Simulation summary

Crystal, Symmetry, Functional, Calculated offset of the smallest direct gap above Eg from the modified Becke–Johnson (mBJ) potential [eV]
SrBi2O6, "P-31m, #162", mBJ, 0.09
Na3MgSbTe, "P4/nmm, #129", mBJ, 0.00
InGaS3, "Cmc21, #36", mBJ, 0.11